PBE+D3(BJ) run on MoS2Se2Ti (P-6m2, no. 187), superlattice period 2 + 2 finished: density ρ = 5.330 g/cm^3, average nearest-neighbour interatomic distance = 2.474 Å, a = 3.273 Å, unit-cell parameter c = 12.29 Å, average bond length from S to its 3 closest atoms = 2.428 Å, average bond length from Se to its 3 closest atoms = 2.521 Å
HSE06 run on GeSb2Te4, free-standing 2D crystal, parallel-stacked bilayer, Te on top of Te (remark: doubtful: the step to a band edge, which was taken from another method's bands, may not hold here) finished: theoretical band gap = 0.00 eV
rev-vdW-DF2 run on Cl2Pb, free-standing 2D crystal, bilayer, 0° twist, Cl over deeper-lying Cl finished: a = 4.315 Å, average nearest-neighbour interatomic distance = 2.920 Å, thickness between the outermost atoms = 8.815 Å, centre-to-centre interlayer spacing = 5.766 Å
r2SCAN run on S2Zr, free-standing 2D crystal, parallel-stacked bilayer, S on top of S finished: valence band maximum below the vacuum level = 6.70 eV